Computed values

## Si(100)-(2×1), with one OH and one H on each dimer, and every OH on the same side of the row, C atom (in C4H8O; bonded to H, O and C, and to Si of the surface) of reacted butanal (inserted into a surface Si-Si bond), coverage 0.85 per nm²
HSE06 ΔSCF on r2SCAN+rVV10 geometries results
remark: other products may be lower
BE(C 1s) relative to E_vac of the surface prior to adsorption (single-line experimental calibration): 290.08 eV

## clean surface of InGaZnO₄ in the amorphous phase, C atom (bonded to H and 2 C) of intact adsorbed hexafluoroacetylacetone (enol), adsorbate coverage of 0.86 per nm²
r2SCAN ΔSCF on r2SCAN+rVV10 geometries results
remark: its lab check passed, but had no case like this; one small patch, and a learned potential made the glass; at best metastable, as a reacted form is lower; a bond of the surface opens
BE(C 1s) relative to E_vac of the surface prior to adsorption (single-line experimental calibration): 290.50 eV

## hydroxylated (0001) surface of wurtzite ZnO with 5.6 bridging OH groups per nm², C atom (in C5H7O2; bonded to H and 2 C) of reacted acetylacetone (enol) (split into C5H7O2 (on Zn) and H (on O)), adsorbate coverage of 0.92 per nm²
HSE06 ΔSCF on r2SCAN+rVV10 geometries results
remark: the slab has an unscreened polarization field; the slab's own field lowers the top's lines by roughly 0.2 eV against the substrate's; other products may be lower
BE(C 1s) relative to E_vac of the surface prior to adsorption (single-line experimental calibration): 287.91 eV

## bare GaN (10-10) substrate, C atom (in CH3; bonded to 3 H, and to N of the surface) of reacted InMe3 (split into CH3In (on Ga and N), CH3 (on N) and CH3 (on Ga)), adsorbate coverage of 1.01 per nm²
HSE06 ΔSCF on r2SCAN+rVV10 geometries results
remark: its lab check passed, but had no case like this; other products may be lower
BE(C 1s) relative to E_vac of the surface prior to adsorption (single-line experimental calibration): 290.73 eV

## bare Mo(110), C atom (in C2H6N; bonded to 3 H and N; one of 2 alike) of the adsorbed product of the step Ta(NMe2)5 → Ta(NMe2)4* + NMe2*, coverage 0.89 per nm²
PBEsol ΔSCF on r2SCAN+rVV10 geometries results
remark: its lab check passed, but had no case like this; the product may have lower forms
BE(C 1s) relative to the Fermi edge with single-line experimental calibration: 285.55 eV

## NH₂- and NH-covered beta-phase Si₃N₄(0001) (6.0 and 6.0 per nm², respectively), C atom (in C3H7Cl2Si; bonded to 2 H, C and Si) of the adsorbed product of the step N-H* + Si(nPr)Cl3 → N-Si(nPr)Cl2* + HCl, adsorbate coverage of 0.67 per nm²
r2SCAN ΔSCF on r2SCAN+rVV10 geometries results
remark: its lab check passed, but had no case like this; the product may have lower forms
BE(C 1s) relative to E_vac of the surface prior to adsorption (single-line experimental calibration): 288.69 eV

## gaseous ethylmethylamine (HNEtMe), C atom (bonded to 2 H, N and C), isolated molecular species
PBEsol ΔSCF on r2SCAN+rVV10 geometries results
C 1s binding energy (referenced to the vacuum level, calibrated to one measured line): 291.36 eV
shift in C 1s core ionisation energy relative to carbon attached to 4 H in CH₄ gas: 0.52 eV

## gaseous trimethylamine (NMe3), C atom (bonded to 3 H and N; one of 3 alike), isolated molecular species
RPBE ΔSCF on r2SCAN+rVV10 geometries results
C 1s binding energy (referenced to the vacuum level, calibrated to one measured line): 291.22 eV
shift in C 1s core ionisation energy relative to carbon attached to 4 H in CH₄ gas: 0.38 eV

## bare TiN(100), C atom (in C8H10O2Ru; bonded to O and Ru; C-O 1.20 Å, C-Ru 1.84 Å) of the adsorbed product of the step Ru(dmbd)(CO)3 → Ru(dmbd)(CO)2* + CO* (dmbd = 2,3-dimethylbutadiene), coverage 0.86 per nm²
r2SCAN ΔSCF on r2SCAN+rVV10 geometries results
remark: its lab check passed, but had no case like this; the product may have lower forms
BE(C 1s) relative to the Fermi edge with single-line experimental calibration: 285.78 eV

## bare RuAl (110) substrate, C atom (in CH3Ga; bonded to 3 H and Ga) of reacted GaMe3 (split into CH3Ga (on Ru), CH3 (on Ru) and CH3 (on Al and Ru)), adsorbate coverage of 1.00 per nm²
RPBE ΔSCF on r2SCAN+rVV10 geometries results
remark: its lab check passed, but had no case like this; other products may be lower
BE(C 1s) relative to the Fermi edge with single-line experimental calibration: 283.90 eV

## SiO₂ (amorphous, 4.1 surface F per nm²), C atom (bonded to H, N and C; one of 2 alike) of intact adsorbed pyridine, adsorbate coverage of 0.69 per nm²
HSE06 ΔSCF on r2SCAN+rVV10 geometries results
remark: its lab check passed, but had no case like this; one small patch, and a learned potential made the glass; the surface is metastable, as it has a lower form
BE(C 1s) relative to E_vac of the surface prior to adsorption (single-line experimental calibration): 292.31 eV

## non-crystalline Al₂O₃ carrying 7.2 OH per nm² of surface, C atom (in C2H5Zn; bonded to 3 H and C) of reacted ZnEt2 (split into C2H5Zn (on O) and C2H5 (on Al)), adsorbate coverage of 0.45 per nm²
r2SCAN ΔSCF on r2SCAN+rVV10 geometries results
remark: its lab check passed, but had no case like this; one small patch, and a learned potential made the glass; the surface is metastable, as it has a lower form; other products may be lower
BE(C 1s) relative to E_vac of the surface prior to adsorption (single-line experimental calibration): 289.51 eV

## clean Co(0001), C atom (bonded to 2 O and C) of intact adsorbed acetic acid, adsorbate coverage of 1.19 per nm²
r2SCAN ΔSCF on r2SCAN+rVV10 geometries results
BE(C 1s) relative to the Fermi edge with single-line experimental calibration: 287.45 eV

## HfO₂(-111) (monoclinic, hydroxylated, 2.3 terminal OH nm⁻² + 2.3 bridging OH nm⁻²), C atom (in C9H21O3Ti; bonded to 3 H and C; one of 6 alike) of the adsorbed product of the step O-H* + Ti(OiPr)4 → O-Ti(OiPr)3* + iPrOH, adsorbate coverage of 0.76 per nm²
PBEsol ΔSCF on r2SCAN+rVV10 geometries results
remark: its lab check passed, but had no case like this; the product may have lower forms
BE(C 1s) relative to E_vac of the surface prior to adsorption (single-line experimental calibration): 289.78 eV

## pristine bixbyite-type In₂O₃(111), C atom (in C2H6N; bonded to 3 H and N; one of 2 alike) of the adsorbed product of the step SiMe3(NMe2) → SiMe3* + NMe2*, adsorbate coverage of 0.56 per nm²
HSE06 ΔSCF on r2SCAN+rVV10 geometries results
remark: its lab check passed, but had no case like this; the product may have lower forms
BE(C 1s) relative to E_vac of the surface prior to adsorption (single-line experimental calibration): 290.39 eV

## bare, distorted (100) surface of cubic TaN, C atom (in C4F6; bonded to 2 F and 2 C; one of 2 alike) of reacted octafluorocyclobutane (split into C4F6 (on Ta) and 2 × F (on Ta)), adsorbate coverage of 0.65 per nm²
PBEsol ΔSCF on r2SCAN+rVV10 geometries results
remark: its lab check passed, but had no case like this; the thin slab distorts; the surface is metastable, as it has a lower form; the slab is probably too thin, so it may be 0.4 eV off; other products may be lower
BE(C 1s) relative to the Fermi edge with single-line experimental calibration: 290.65 eV